r2SCAN on HSE06 geometries gives the C_O-Sr_Hf associate in monoclinic HfO2 in P21/c, monoclinic (charge -1, spin 1/2, on the O site with 3 Hf at a mean 2.08 Å, about C1 symmetry, nucleus: Hf with 7 O at 2.05 to 2.21 Å, 3.04 Å from the atom with the most spin) (remark: the isotropic part lacks core polarization) a ¹⁷⁷Hf isotropic hyperfine parameter a_iso of 8.21 MHz and a ¹⁷⁷Hf dipolar HFC A_dip (A∥ = A_iso + 2A_dip) of 0.85 MHz.

HSE06 gives the Al_Hf-Ta_Hf associate in HfZrO4 in Pc, monoclinic (polar orthorhombic phase, Hf and Zr in alternate (001) planes, charge +1, spin 1/2, about C1 symmetry, nucleus: Hf with 7 O at 2.05 to 2.27 Å, 3.72 Å from the atom with the most spin) (remark: the isotropic part lacks core polarization) a ¹⁷⁷Hf isotropic hyperfine parameter a_iso of -5.15 MHz and a ¹⁷⁷Hf dipolar HFC A_dip (A∥ = A_iso + 2A_dip) of 0.18 MHz.

r2SCAN on HSE06 geometries predicts that La on Hf's site next to Si on Hf's site in HfSiO4 in I41/amd (charge -2, spin 1/2, about C1 symmetry, nucleus: Hf with 8 O at 2.00 to 2.36 Å, 3.94 Å from the atom with the most spin) (remark: the isotropic part lacks core polarization) has a ¹⁷⁷Hf isotropic hyperfine parameter a_iso of -1.93 MHz and a ¹⁷⁷Hf dipolar HFC A_dip (A∥ = A_iso + 2A_dip) of -0.08 MHz.